DFT results

When a surface Al atom (bonded to F and 4 O, and to C of the adsorbate; 1.8 Å below the adsorbate-free surface's top heavy atom) beside intact adsorbed CO on am-Al2O3 with a surface F concentration of 7.2 at./nm² (adsorbate coverage of 0.90 per nm²) is calculated with PBEsol ΔSCF on r2SCAN+rVV10 geometries (remark: its lab check passed, but had no case like this; one small patch, and a learned potential made the glass; the surface is metastable, as it has a lower form; its calibration, in a metal, may not carry over), the binding energy E_b of the aluminum 2p3/2 level with respect to the vacuum level of the surface without adsorbates (calibrated to one measured line) is 81.67 eV.
We ran HSE06 ΔSCF on r2SCAN+rVV10 geometries on a surface Al atom (bonded to 3 N, and to F of the adsorbate; 0.1 Å above the adsorbate-free surface's top heavy atom) beside reacted CF2 (split into CF (on Al and N) and F (on Al)) on clean AlN(10-10) surface (adsorbate coverage of 1.08 per nm²) (remark: its lab check passed, but had no case like this; its calibration, in a metal, may not carry over; other products may be lower) and found that its binding energy E_b of the aluminum 2p3/2 level with respect to the vacuum level of the surface without adsorbates (calibrated to one measured line) is 78.32 eV.
When a surface Al atom (bonded to 6 Ni and 3 Al, and to O and C of the adsorbate; 0.1 Å above the adsorbate-free surface's top heavy atom; one of 2 alike) beside intact adsorbed Mo(CO)6 on clean NiAl(110) surface (adsorbate coverage of 1.08 per nm²) is calculated with RPBE ΔSCF on r2SCAN+rVV10 geometries (remark: its lab check passed, but had no case like this; its calibration, in a metal, may not carry over; at best metastable, as a reacted form is lower), the Al 2p3/2 binding energy (referenced to the Fermi level, calibrated to one measured line) is 73.02 eV.